DFT results

| compound | system | functional | calculated band-gap energy [eV] |
|---|---|---|---|
| Rh2AgSn2 | (100) film, about 11 Å thick (on the ordered crystal's own axes), with Ir for the outermost Rh | DFT (r2SCAN) | 0.0 |